{"compound": "corundum (Al2O3)", "system": "(C_{Al}–Ge_{Al}) defect complex, charge -1, spin 1/2, about C3 symmetry, nucleus: Al with 6 O at 1.84 to 2.00 Å, 4.4 Å from the atom with the most spin, mean of 3 alike", "method": "PBEsol on HSE06 geometries", "remark": "this charge is never the stable one; the isotropic part lacks core polarization", "isotropic ²⁷Al hyperfine coupling a [MHz]": 9.56, "axial ²⁷Al hyperfine coupling b (A∥ = a + 2b) [MHz]": 0.61}
{"compound": "wurtzite AlN", "system": "(Ca_{Al}–H_{i}) defect complex, charge +1, spin 1/2, about C1 symmetry, nucleus: Al with 4 N at 1.85 to 1.91 Å, 1.91 Å from the atom with the most spin", "method": "r2SCAN on HSE06 geometries", "remark": "the isotropic part lacks core polarization", "isotropic ²⁷Al hyperfine coupling a [MHz]": -26.7, "axial ²⁷Al hyperfine coupling b (A∥ = a + 2b) [MHz]": 0.59}